Computed values

When V3TiZr2N8 (space group No. 8) is calculated with PBEsol (remark: doubtful: the cell and its end members may not have kept one structure), the enthalpy of mixing ΔH_mix from the Cmcm end members ZrTi2N4 and ZrV2N4 is -2.888 meV atom⁻¹. We ran r2SCAN on VTi3Zr2N8 (space group No. 8) (remark: doubtful: the cell and its end members may not have kept one structure) and found that its enthalpy of mixing ΔH_mix from the Cmcm end members ZrTi2N4 and ZrV2N4 is -12.73 meV atom⁻¹.